Compound  Case  Functional  Remark  Fermi-referenced Co 2p3/2 XPS binding energy calibrated to a single measured peak [eV]
clean Co(0001)  surface Co atom (bonded to 9 Co, and to 2 C and Ru of the adsorbate; level with the adsorbate-free surface's top heavy atom) beside the adsorbed product of the step Ru(dmbd)(CO)3 → Ru(dmbd)(CO)2* + CO* (dmbd = 2,3-dimethylbutadiene), adsorption density 1.19 nm⁻²  r²SCAN ΔSCF on r²SCAN+rVV10 geometries  its lab check passed, but had no case like this; its calibration, in a metal, may not carry over; the product may have lower forms; about the mean of a spin-split line  778.33